DFT results

NbOI$_{2}$-structured monolayer NbOCl$_{2}$, at -1% biaxial strain, uniform polarization reversal at fixed lattice by GGA-PBEsol (remark: not checked against measurements) -> switching barrier 5.44 meV per 8-atom cell
monolayer NbOI$_{2}$ in the NbOI$_{2}$-type structure, at +1% biaxial strain, uniform polarization reversal at fixed lattice by GGA-PBEsol (remark: not checked against measurements) -> switching barrier 9.14 meV per 8-atom cell